Task: estimate the HSE06 with spin–orbit coupling result for electron carriers in Sr₂P₂S₆ [P2₁/c, monoclinic].
Answer: highest power factor over relaxation time (300 K) 10 ×10¹⁰ W/(m K² s), highest power factor over relaxation time (600 K) 22 ×10¹⁰ W/(m K² s) and highest power factor over relaxation time (900 K) 27 ×10¹⁰ W/(m K² s)